First-principles data

Crystal	System	Theory	Remark	Result
one Pb atom on suspended single-layer 1H-MoS2 with a pair of neighbouring V_S in the upper face	at the transition state for passing through	r2SCAN+rVV10	-	height relative to the layer mid-plane (negative below) -1.31 Å; QB(Pb) 0.70 e; Hirshfeld atomic spin moment, Pb 0.00 Bohr magnetons; total magnetisation 0 Bohr magnetons; minimum Pb–S distance 2.39 Å; minimum Pb–Mo distance 2.61 Å
one Li atom on a free-standing h-BN sheet, one layer thick, with a 21.8° grain boundary built from 5-7 dislocation cores with N-N bonds	where it lands from below	r2SCAN+rVV10	this method missed its lab check	height relative to the layer mid-plane (negative below) -2.22 Å
one Al atom on free-standing monolayer 1H-MoS2 with two neighbouring S vacancies in the upper face	where it lands from above	r2SCAN+rVV10	this method missed its lab check	height relative to the layer mid-plane (negative below) 2.04 Å
one Pd atom on free-standing monolayer h-BN with a 21.8° tilt boundary of pentagons and heptagons, with B-B bonds	where it lands from below	r2SCAN+rVV10	this method missed its lab check	height relative to the layer mid-plane (negative below) -1.82 Å
one Ti atom on free-standing monolayer h-BN with a 21.8° tilt boundary of pentagons and heptagons, with B-B bonds	where it lands from above	r2SCAN+rVV10	this method missed its lab check	height relative to the layer mid-plane (negative below) 1.98 Å
single W atom on a free-standing 1H-MoS2 sheet one layer thick, with one S vacancy on its upper face, stretched 4% biaxially	where it lands from below	r2SCAN+rVV10	this method missed its lab check	height relative to the layer mid-plane (negative below) -1.12 Å
one Rh atom on free-standing monolayer 1H-MoS2 with one S vacancy in the upper face, at 6% biaxial tension	where it lands from above	r2SCAN+rVV10	this method missed its lab check	height relative to the layer mid-plane (negative below) 0.92 Å
single Li atom on freestanding 1T-SnS2 monolayer with one S vacancy in the top S layer	at the transition state for passing through	r2SCAN+rVV10	-	height relative to the layer mid-plane (negative below) 0.93 Å; QB(Li) 0.87 e; Hirshfeld atomic spin moment, Li 0.01 Bohr magnetons; total magnetisation 1 Bohr magnetons; minimum Li–S distance 2.33 Å; minimum Li–Sn distance 2.61 Å